Simulation summary

1. tetragonal MnAl (manganese aluminum) (P4/mmm): PBEsol+SOC density of electronic states g(E) within roughly 0.2 eV on either side of the Fermi level 0.544 states/eV per atom, highest spin magnetic moment among all atomic sites 2.258 μB, highest atom-resolved orbital moment mL in absolute value 0.030 μB [experiment: MnAl (τ, P4/mmm): ordered moment = 1.94 μB (for Mn)]
2. Co4Ag3 (R-3m): EAM (force field) G_Hill 49.46 GPa, modulus of elasticity (Hill average) 133.4 GPa, C11 231.6 GPa, C12 114.1 GPa, C13 99.53 GPa, C33 233.8 GPa